Computed values

With BEEF-vdW on rescaled rev-vdW-DF2 geometries, we obtain for Sn in place of one Rh atom in the top plane of the Rh(111) surface (remark: the same calculation in rev-vdW-DF2 missed its lab check on pure metals) a ΔE_sub for host + α-Sn(s) → Sn-substituted host + Rh(s) of -1.86 eV and an impurity segregation energy, E(this site) − E(same site type 4.3 Å deep) of -1.31 eV.